Calculated properties

non-crystalline Ga-Zn oxide of metal composition Ga:Zn = 1:1, O atom (bonded to 1 Ga and 3 Zn at 1.87 to 2.21 Å), defect-free, melt-quenched sample 5; r²SCAN with semicore states (remark: such values missed their lab check; a learned potential made the glass); oxygen-17 quadrupolar coupling C_Q -3.17 MHz
In-Ga-Zn oxide (amorphous, 5:1:6 metal atomic ratio), O atom (bonded to 2 In and 2 Zn; 3.10 Å from the defect) at interstitial H (charge -1; as H on metal; nearest metals Zn at 1.6 Å, In at 2.0 Å, Zn at 2.4 Å, Zn at 2.6 Å and Zn at 3.2 Å); r²SCAN (remark: such values missed their lab check; a learned potential made the glass; usually not the lowest form at this charge; includes a lasting rearrangement of the glass); oxygen-17 quadrupolar coupling C_Q 2.15 MHz; EFG asymmetry parameter η 0.58
non-crystalline In-Zn oxide of metal composition In:Zn = 5:1, O atom (bonded to 2 In and 2 Zn; 3.30 Å from the defect) at an O vacancy holding one H (charge +1; as H on metal; the missing O was bonded to 2 In and 2 Zn; nearest metals Zn at 1.9 Å, In at 2.2 Å, In at 2.3 Å, Zn at 2.7 Å and In at 3.8 Å); HSE06 on r²SCAN geometries (remark: such values missed their lab check; a learned potential made the glass); oxygen-17 quadrupolar coupling C_Q 1.37 MHz
amorphous In-Zn oxide (In:Zn = 1:3), O atom (bonded to 2 In and 2 Zn; 3.87 Å from the defect) at interstitial H (charge +1; as a hydroxyl; nearest metals Zn at 2.2 Å, Zn at 2.5 Å, In at 2.7 Å, In at 2.8 Å and Zn at 2.8 Å); HSE06 on r²SCAN geometries (remark: such values missed their lab check; a learned potential made the glass); oxygen-17 quadrupolar coupling C_Q 3.71 MHz